Relaxed structures from a DFT study of the gas-phase abstraction Cu(P(CH3)3)(acac) + O → Cu(P(CH2)(CH3)2)(acac) + OH; acac: acetylacetonate

They can include metastable forms and fragments. Learned potentials proposed many of the starting structures.

The products' complex (8 C, 1 Cu, 16 H, 3 O and 1 P atoms, triplet), relaxed in ωB97X-D3(BJ):
29
pbc="F F F"
Cu 0.018 0.405 -0.8
C 1.015 -3.262 -2.722
H 2.003 -2.957 -3.101
H 0.305 -3.178 -3.559
H 1.059 -4.305 -2.382
C 0.595 -2.306 -1.628
O 0.54 -1.087 -1.965
C 0.299 -2.818 -0.346
H 0.387 -3.894 -0.196
C -0.099 -2.034 0.747
C -0.391 -2.703 2.071
H -1.427 -2.475 2.366
H 0.27 -2.276 2.841
H -0.253 -3.792 2.036
O -0.245 -0.768 0.74
C 0.597 3.802 -0.04
H 0.178 4.699 0.439
H 0.445 3.828 -1.128
H 1.677 3.741 0.162
P -0.205 2.291 0.554
C 0.009 2.254 2.357
H -0.411 3.152 2.835
H -0.49 1.354 2.746
H 1.08 2.18 2.593
C -1.936 2.51 0.293
H 0.044 1.152 -3.003
H -2.272 2.779 -0.712
H -2.658 2.074 0.988
O -0.133 1.631 -2.186

The reactants' complex (8 C, 1 Cu, 16 H, 3 O and 1 P atoms, triplet), relaxed in ωB97X-D3(BJ):
29
pbc="F F F"
Cu 0.716 0.108 -0.671
C -2.08 -2.234 1.545
H -1.746 -1.933 2.55
H -2.338 -3.301 1.552
H -2.977 -1.642 1.307
C -0.993 -1.903 0.547
O -0.666 -0.671 0.495
C -0.434 -2.928 -0.227
H -0.81 -3.941 -0.081
C 0.586 -2.736 -1.186
C 1.103 -3.929 -1.958
H 0.964 -3.744 -3.034
H 0.603 -4.866 -1.678
H 2.186 -4.022 -1.783
O 1.128 -1.63 -1.474
C 1.692 2.817 1.16
H 1.544 3.854 1.497
H 2.598 2.747 0.541
H 1.821 2.164 2.035
P 0.29 2.227 0.171
C -1.155 2.455 1.246
H -1.23 3.489 1.615
H -2.064 2.197 0.683
H -1.08 1.758 2.092
C 0.11 3.483 -1.125
H -0.789 3.265 -1.72
H 0.032 4.495 -0.701
H 0.983 3.413 -1.79
O 2.008 1.01 -1.609
